DFT results

| Crystal | Symmetry | Case | Method | Remark | Result |
|---|---|---|---|---|---|
| RhIrAl4 | P4/mmm | - | DFT (PBEsol) | - | near-Fermi-level density of states (DOS, window half-width ≈ 0.4 eV) 0.346 states/eV per atom |
| RuB | Immm | (010) surface, 12.3 Å film | HSE06 hybrid DFT | - | theoretical E$_{g}$ 0.00 eV |
| Nb$_{2}$WMoSe$_{8}$ | P1 | neutral Vac$_{Nb}$ (site 1 of 2), supercell size: 24 atoms | optB88-vdW | doubtful: the cells may differ in a second way, such as a distortion that only some of them made, so their differences needn't come from the stated change | near-Fermi-level density of states (DOS, window half-width ≈ 0.4 eV) 0.450 states/eV per atom |
| NbAgIn | Cmcm | - | TM | - | near-Fermi-level density of states (DOS, window half-width ≈ 0.4 eV) 0.923 states/eV per atom |
| (010)-oriented InAl$_{2}$AsSb$_{2}$ surface | Imm2 | 19.4 Å slab | HSE06 hybrid DFT | - | theoretical direct band gap 1.638 eV |
| NbW2Ge2Si4 | Fmm2 | Hf substituting for Nb, 1 in 4 | r2SCAN meta-GGA | doubtful | energy of substitution 0.26 eV |
| (110)-oriented CrIrAl$_{2}$ surface | Fm$\bar{3}$m | 4.2 Å slab | DFT (PBEsol) | - | WF 4.69 eV |
| (100)-oriented Ti$_{4}$Co surface | I4/m | 10.5 Å slab | DFT (PBEsol) | - | WF 3.70 eV |